First-principles data

## monoclinic Be₂F₃I [Cm, monoclinic], uniaxially strained by +1% along [010]
r2SCAN+D3(BJ) results
volume: 18.8 Å³ per atom